Computed values

Compound, Symmetry, System, Functional, Result
tetragonal Ti-Ag-Au-Ga compound TiAgAuGa, P4/nmm, -, PBEsol+SOC, density of states N(E) averaged over approximately EF ± 0.4 eV 0.684 states/eV per atom; max. atomic spin moment ms 0.681 Bohr magnetons; largest magnitude of the atomic orbital moment μL 0.007 Bohr magnetons
Sc4AsTe3, Cmmm, "Ni substituting for As, 1 in 4", LDA, density of states N(E) averaged over approximately EF ± 0.4 eV 0.561 states/eV per atom
tetragonal Ta-Ru-Pt compound Ta2RuPt, I4/mmm, "neutral platinum-on-tantalum antisite defect, 32-atom cell", HSE06, density of states N(E) averaged over approximately EF ± 0.4 eV 0.513 states/eV per atom
rock-salt HfC, Fm-3m, "Re substituting for Hf, 1 in 16", PBEsol, density of states N(E) averaged over approximately EF ± 0.4 eV 0.269 states/eV per atom